Simulation summary

[HSEsol] InGaSTe2, isolated sheet, in the unit cell of InSbSTe2: theoretical band gap = 0.0 eV